First-principles data

- LiAlTe2 (lithium aluminum telluride) in R3m, rhombohedral: r²SCANh calculated min. direct gap 1.357 eV
- MoN2Ta in P3m1, trigonal: PET-OMat-S (machine-learned potential) (remark: without LO-TO splitting) highest phonon wavenumber at q = 0 (without LO–TO splitting) 650 cm-1
- ordered InGa0.5Al0.5S3 in P-6m2, hexagonal: PBEsol directionally averaged hole effective mass (harmonic mean) 0.796 m0
- CoFeNiPt in Pmmm, orthorhombic, -1% uniaxial strain along [010]: EAM (force field) mean atomic volume 11.7 A^3/atom
- HfN3NbZr in P3m1, trigonal, +2.4% biaxial strain in the (0001) plane: r²SCAN a 3.269 Å, cell parameter along the c axis 7.604 Å, mass per unit volume 9.552 g/cm3, average nearest-neighbor distance 2.246 Å, shortest bond length from Hf to its first coordination sphere 2.223 Å, longest center-to-vertex distance in the Hf coordination polyhedron 2.280 Å
- MgLu2O4 in I4/mmm: PBE directionally averaged hole effective mass (harmonic mean) 1.294 m0
- hexagonal lithium phosphide in P6_3/mmc, hexagonal, +0.5% biaxial strain in the (11-20) plane: PBE lowest optical-branch frequency at the BZ center (negative for an imaginary mode) 125.7 cm-1
- ordered CoGa0.5Al0.5 in P4/mmm, tetragonal, -0.8% biaxial strain in the (100) plane: PET-MAD-S 1.6 (machine-learned potential) (remark: without LO-TO splitting) highest phonon wavenumber at q = 0 (without LO–TO splitting) 395 cm-1